Simulation summary

4H-silicon carbide (space group No. 186), K atom occupying a Si lattice site (K$_{\mathrm{Si}}$), 4H polytype, quasi-cubic Si site, q = +1, spin moment 2 μ$_{B}$ | r2SCAN + T-matrix (remark: not checked against measurements; the defect's scattering is probably a little low; a charged defect's resonance can depend on the cell's size; leaves out scattering by the defect's spin or reorientation) | lowest phonon scattering resonance frequency (sharp or broad) from phase-shift analysis 4.5 THz
cubic diamond (carbon), substitutional Au impurity (Au$_{\mathrm{C}}$), charge state -1, 2 unpaired electrons | PBEsol (partly with r2SCAN force constants) + T-matrix (remark: not checked against measurements; leaves out scattering by the defect's spin or reorientation; rough, as its spin state depends on the k-points) | lowest phonon scattering resonance frequency (sharp or broad) from phase-shift analysis 2.8 THz
rutile SnO2 (space group P42/mnm), Mo on Sn's site, charge +2 | r2SCAN + T-matrix (remark: not checked against measurements; the defect's scattering is probably a little low; a charged defect's resonance can depend on the cell's size; the change in the bonds probably reaches beyond the atoms calculated) | lowest phonon scattering resonance frequency (sharp or broad) from phase-shift analysis 2.2 THz
indium gallium zinc oxide (space group No. 160), vanadium atom occupying an In lattice site, ordered approximant, q = +1 defect with 1 unpaired e⁻ | r2SCAN + T-matrix (remark: not checked against measurements; the defect's scattering is probably a little low; a charged defect's resonance can depend on the cell's size; leaves out scattering by the defect's spin or reorientation; the change in the bonds probably reaches beyond the atoms calculated; the real, disordered material conducts heat much less well) | lowest phonon scattering resonance frequency (sharp or broad) from phase-shift analysis 2.4 THz
zinc-blende GaSb (space group F-43m), Si on Sb's site, charge -1 | PBEsol (partly with r2SCAN force constants) + T-matrix (remark: not checked against measurements; the defect's scattering is probably a little low; a charged defect's resonance can depend on the cell's size; the host's gap nearly or wholly closes in this functional) | lowest phonon scattering resonance frequency (sharp or broad) from phase-shift analysis 2.4 THz
alpha-aluminium oxide, Nb atom occupying an Al lattice site (Nb$_{\mathrm{Al}}$), defect charge of +2 | HSE06 (partly with r2SCAN force constants) + T-matrix (remark: not checked against measurements; the defect's scattering is probably a little low; a charged defect's resonance can depend on the cell's size) | lowest phonon scattering resonance frequency (sharp or broad) from phase-shift analysis 4.5 THz
diamond-cubic Ge (space group Fd-3m), Te on Ge's site, charge +1, 1 unpaired electron | HSE06 (partly with r2SCAN force constants) + T-matrix (remark: not checked against measurements; leaves out scattering by the defect's spin or reorientation; from a small supercell, whose images affect the defect strongly) | lowest phonon scattering resonance frequency (sharp or broad) from phase-shift analysis 1.9 THz
wurtzite GaN (space group P63mc), Au on Ga's site, charge -2 | PBEsol (partly with r2SCAN force constants) + T-matrix (remark: not checked against measurements; the defect's scattering is probably a little low; a charged defect's resonance can depend on the cell's size; from a small supercell, whose images affect the defect strongly; rough, as an atom is too loosely held to be harmonic) | lowest phonon scattering resonance frequency (sharp or broad) from phase-shift analysis 1.1 THz
c-silicon, interstitial H atom (H$_{\mathrm{i}}$), defect charge of +1 | PBEsol (partly with r2SCAN force constants) + T-matrix (remark: not checked against measurements; rough, as an atom is too loosely held to be harmonic; rough, as it relaxed to another structure than r2SCAN's; that move may be an artifact of one k-point; rough, as its distortion may be an artifact of one k-point) | lowest phonon scattering resonance frequency (sharp or broad) from phase-shift analysis 2.9 THz
monoclinic HfO2 (space group P21/c), As on Hf's site, charge -1 | HSE06 (partly with r2SCAN force constants) + T-matrix (remark: not checked against measurements; the defect's scattering is probably a little low; a charged defect's resonance can depend on the cell's size; the host's anharmonic force constants fit less well than usual) | lowest phonon scattering resonance frequency (sharp or broad) from phase-shift analysis 8.1 THz
wurtzite AlN (space group P63mc), O on N's site, charge -1, O relaxed off the site | r2SCAN + T-matrix (remark: not checked against measurements; the defect's scattering is probably a little low; a charged defect's resonance can depend on the cell's size) | lowest phonon scattering resonance frequency (sharp or broad) from phase-shift analysis 2.6 THz
β-silicon nitride, Er atom occupying a Si lattice site (Er$_{\mathrm{Si}}$), defect charge of -1 | r2SCAN + T-matrix (remark: not checked against measurements; the defect's scattering is probably a little low; a charged defect's resonance can depend on the cell's size; this method makes the pure crystal's conductivity far too high) | lowest phonon scattering resonance frequency (sharp or broad) from phase-shift analysis 2.4 THz